## Y5SiSe4 in I4/m
r2SCAN meta-GGA results
resistivity times mean free path along worst axis: 19.5 ×10⁻¹⁶ Ω m²